(110) W5Mo surface (No. 123), slab thickness = 6.7 Å by r2SCAN+SOC => specific surface energy 3.55 J/m2
(11-20) ordered In0.5Al0.5As surface (No. 156), slab thickness = 16.6 Å by hybrid DFT (HSE06) => specific surface energy 0.53 J/m2
(100) La2Y2Ge2O surface (No. 139), slab thickness = 6.8 Å by MACE-MPA-0 (machine-learned potential) => specific surface energy 0.90 J/m2
(010) scandium aluminate surface (No. 11), slab thickness = 6.5 Å by DFT (PBEsol) => specific surface energy 1.51 J/m2